Task: estimate the r2SCAN ΔSCF on r2SCAN+rVV10 geometries result for a surface Hf atom (bonded to 6 O, and to O of the adsorbate; 1.6 Å below the adsorbate-free surface's top heavy atom; one of 2 alike) beside the adsorbed product of the step O-H* + Hf(OiPr)4 → O-Hf(OiPr)3* + iPrOH on monoclinic HfO2(-111) hydroxylated to 2.3 bridged and 2.3 terminal OH groups/nm² (coverage 0.76 per nm²) (remark: its lab check passed, but had no case like this; its calibration, in a metal, may not carry over; the product may have lower forms; less sure for a transition metal in a compound).
Answer: Hf 4f7/2 core-electron binding energy (CEBE) from the adsorbate-free substrate's vacuum level on a scale anchored to one measured line 21.48 eV